First-principles data

Calculations on randomly distributed substitutional Re on Al sites in tetragonal Re2Al [I4/mmm, no. 139] (Al-site fraction 19%, overall site fraction 6.2/100, no phonons, direction-averaged) with LDA + Kubo-Greenwood on PBEsol geometries (remark: not checked against measurements) yield a ρ_res of 124 μΩ cm and a residual resistivity per unit defect concentration of 20 μΩ cm per % of sites.

With PBE0-D3(BJ)/SMD//B3LYP-D4, we obtain for the aqueous cleavage of the Hf-O bond of Hf(OH)3-OHf(OH)3 (a cluster model of HfO2) by oxalic acid (3 further explicit waters, etchant at 1 mol/L, a path on which the metal first binds the new group) (remark: this method missed its lab check; includes the metal's uptake of water; the metal may hold too few waters; forms with a further bridge, which can be much lower, were left out) a G(reactant complex) − G(separated reactants) at 25 °C of -91.9 kJ mol⁻¹, a relative Gibbs energy of TS1 (Hf-O formation, 25 °C, separated reactants taken as zero) of -75.0 kJ mol⁻¹, a free-energy difference at 25 °C (first intermediate, with the bond intact and a non-water entering group attached to the metal, minus separated reactants) of -106.9 kJ mol⁻¹, a ΔG(separated reactants → transition state 2) for forming the Hf–O bond at 25 °C of -76.1 kJ mol⁻¹, a free energy of intermediate 2, with the bond unbroken and a new non-aqua ligand on the metal centre, relative to the isolated reactants at 25 °C of -134.7 kJ mol⁻¹ and a Gibbs energy ΔG of the post-reactive complex relative to the reactants at infinite separation (25 °C) of -116.8 kJ mol⁻¹.

With HSE06 on r²SCAN geometries, we obtain for an O atom (bonded to 1 Ga and 3 Zn; to 1 Ga and 2 Zn without the defect; 3.73 Å from the defect) at an O vacancy holding two H (charge 0; as two H on metals; the missing O was bonded to 1 In, 1 Ga and 2 Zn; nearest metals Ga at 1.9 Å, Zn at 2.1 Å, Zn at 3.1 Å, In at 3.3 Å and In at 3.4 Å) in a-InGaZnO4 (cooling rate 270 K/ps) (remark: such values missed their lab check; a learned potential made the glass; includes a lasting rearrangement of the glass) a ¹⁷O quadrupole coupling constant (C_Q) of -3.94 MHz.

With HSE06 at r²SCAN's lattice, we obtain for a defect pair of H in an interstitial position and a substitutional Se atom (H_i–Se_Si) in Si (charge +1, C3v symmetry, local vibrational mode: the highest of 2, mainly a stretch of Si-H) a harmonic frequency calculated in the 64-atom host supercell with one k-point of 1942 1/cm.

Calculations on an O atom (bonded to 3 In and 1 Zn at 1.94 to 2.31 Å) in non-crystalline In–Ga–Zn oxide with [In]:[Ga]:[Zn] = 5:1:3 (non-defective cell, melt-quench realization 4) with HSE06 on r²SCAN geometries (remark: such values missed their lab check; a learned potential made the glass) yield a ¹⁷O quadrupole coupling constant (C_Q) of 2.79 MHz.

Calculations on the reaction B(CH3)3(g) → B(CH3)2* + CH3* (dissociative adsorption) at two neighbouring top atoms (bare Si and bare Si) on otherwise H-covered (0001) surface of 4H-SiC (cell cross-section 0.98 nm² parallel to the surface) with HSE06-D3(BJ)//r²SCAN+rVV10 (remark: not checked against measurements; its electronic state is in doubt) yield an adsorption energy before reaction (negative if bound) of -1.05 eV and a product energy referenced to the separated reactants of -2.91 eV.

Calculations on a Si dangling bond with two Ge back bonds and one O back bond near the interface between a HfO2/SiO2 stack and Si0.75Ge0.25(001) strained to the Si lattice constant (0.4 Å into the Si0.75Ge0.25 from interface 4, the lower (001) face of Si0.75Ge0.25 against SiO2, total charge 0, reaction: among the atoms of Si-H + HCl, a step that breaks Si-H, O-H and Hf-Cl and forms Si-Cl and H-H) with HSE06 (remark: one path at one site in one model; a more direct path may be much lower; not checked against measurements) yield a transition-state energy ETS referenced to the isolated neutral passivated dangling bond and HCl(g) of 0.88 eV.

Calculations on a free-standing (110) slab of tetragonal (P42/nmc) HfO2 with 6 cation layers (hkl for a 3.6 × 3.6 × 5.2 Å cell, 1×2 in-plane cell, bare, symmetry enforced) with r²SCAN+rVV10 (remark: the same calculation in HSE06 missed its lab check; keeps its phase only while its symmetry is held; the k-mesh can miss a band edge) yield an IP (bulk VBM, average of both sides) of 8.57 eV.

Calculations on S in place of one Si atom 3.5 Å below the Ni-terminated δ-Ni2Si(100) surface (axes b < a < c) with rev-vdW-DF2 (remark: this method missed its lab check on pure metals; the clean slab may be magnetic) yield a substitutional formation energy E_f (μ_S from gaseous H2S minus H2, μ_Si from bulk solid Si) of 1.42 eV.

Calculations on bis(acetylacetonato)dioxomolybdenum adsorbed on a full inhibitor layer of aniline (bound by aniline → C6H6N* + ½ H2; 2.6 per nm²), less one molecule per cell, on clean molybdenum (110) surface (supercell area 1.54 nm², p_gas = 10 Pa) with transition-state theory on r²SCAN+rVV10 (remark: not checked against measurements; with estimated vibrations) yield a log10 of the equilibrium fractional coverage by the intact molecule at 250 °C, ignoring reactions of 0.0.

With r2SCAN, we obtain for Rh-site Al at the energy barrier top for 1/6[11-2] shear on (111) in cubic Rh [Fm-3m, no. 225] (remark: not checked against measurements) a ΔE_seg (site adjacent to the fault plane, nearest position, negative = segregation favored) of -0.056 eV, an E_seg at the most stable site near the fault, negative for binding of -0.074 eV and a Δγ per 1% of sites (dilute random solution estimate) of -5.3 mJ/m².

Calculations on cubic YB12 [Fm-3m, no. 225] (structure optimized with r2SCAN) with LAK yield an average Fermi velocity of 11.1 ×10⁵ m/s.